Computed values

Compound; Method; Remark; Thermodynamic threshold (T = 0 K) [eV]
gas-phase DI process e⁻ + RhBr(CO)2 → 2e⁻ + RhBr(CO)⁺ + CO; ωB97M-V//ωB97X-D3(BJ); not checked against measurements; 10.57